- TiPt4Al intermetallic [Cmmm, no. 65], biaxially strained by +3% in the (001) plane, cell otherwise fixed: PET-MAD-S 1.6 (machine-learned potential) strain energy 29.26 meV/atom, mean in-plane stress (negative in compression) 9.446 GPa
- macedonite (O3PbTi), sheared by +0.75% between the [001] and [100] axes: PET-OMAD-S (machine-learned potential) strain energy 0.122 meV/atom, shear stress τ 0.408 GPa